{"compound": "YPd3Ga2", "space_group": "No. 194", "method": "r2SCAN", "lightness in the CIE L*a*b* color space": 72, "a* value": 6, "CIELAB yellow-blue coordinate b*": 7, "CIE 1976 a,b chroma": 9}
{"compound": "NbV2Mo3", "space_group": "No. 123", "method": "r2SCAN", "lightness in the CIE L*a*b* color space": 82, "a* value": -2, "CIELAB yellow-blue coordinate b*": 3, "CIE 1976 a,b chroma": 3}
{"compound": "La3Pt3Al8", "space_group": "No. 12", "method": "r2SCAN", "lightness in the CIE L*a*b* color space": 79, "a* value": 0.00, "CIELAB yellow-blue coordinate b*": 1, "CIE 1976 a,b chroma": 1}
{"compound": "Ba3Ag4Zn2", "space_group": "No. 12", "method": "r2SCAN", "lightness in the CIE L*a*b* color space": 83, "a* value": 1, "CIELAB yellow-blue coordinate b*": 1, "CIE 1976 a,b chroma": 1}
{"compound": "Ni7Sn2GeAs2", "space_group": "I4/mmm", "method": "r2SCAN", "lightness in the CIE L*a*b* color space": 84, "a* value": -2, "CIELAB yellow-blue coordinate b*": 7, "CIE 1976 a,b chroma": 8}
{"compound": "Sr2SnN2", "space_group": "Cmce", "method": "r2SCAN", "lightness in the CIE L*a*b* color space": 56, "a* value": -1, "CIELAB yellow-blue coordinate b*": -8, "CIE 1976 a,b chroma": 8}
{"compound": "La2MgPd3Sn4", "space_group": "P-4m2", "method": "r2SCAN", "lightness in the CIE L*a*b* color space": 75, "a* value": 2, "CIELAB yellow-blue coordinate b*": 5, "CIE 1976 a,b chroma": 6}
{"compound": "Cu3MgNi4O12", "space_group": "No. 204", "method": "r²SCAN+U", "lightness in the CIE L*a*b* color space": 62, "a* value": 9, "CIELAB yellow-blue coordinate b*": -6, "CIE 1976 a,b chroma": 11}
{"compound": "Y2Pd3GaSn4", "space_group": "No. 115", "method": "r2SCAN", "lightness in the CIE L*a*b* color space": 79, "a* value": -1, "CIELAB yellow-blue coordinate b*": 1, "CIE 1976 a,b chroma": 1}
{"compound": "rhodium diantimonide", "space_group": "No. 58", "method": "r2SCAN", "lightness in the CIE L*a*b* color space": 74, "a* value": 0.00, "CIELAB yellow-blue coordinate b*": -7, "CIE 1976 a,b chroma": 7}
{"compound": "LaAu5", "space_group": "P6/mmm", "method": "r2SCAN", "lightness in the CIE L*a*b* color space": 76, "a* value": 7, "CIELAB yellow-blue coordinate b*": 6, "CIE 1976 a,b chroma": 9}
{"compound": "MgZn11Ga", "space_group": "No. 12", "method": "r2SCAN", "lightness in the CIE L*a*b* color space": 93, "a* value": 0.00, "CIELAB yellow-blue coordinate b*": 0.00, "CIE 1976 a,b chroma": 0.00}